DFT results

SmCu3Fe4O12 (space group Im-3) by r²SCAN+U → shear elastic modulus 103 GPa, E-modulus 266 GPa